Simulation summary

Sr2NCl in R-3m, Cu substituting for Sr, 1 in 14 by GGA-PBE (remark: doubtful) → M_tot per cell 1 μ_B, largest local spin magnetic moment μ_spin 0.303 μ_B
La2 O2 Se1 in C2/m, No. 12, Vac_La⁰ center, +1% biaxial strain in the (101̄0) plane, 30-atom supercell by GGA-PBEsol (remark: doubtful) → M_tot per cell 0.029 μ_B, largest local spin magnetic moment μ_spin 0.004 μ_B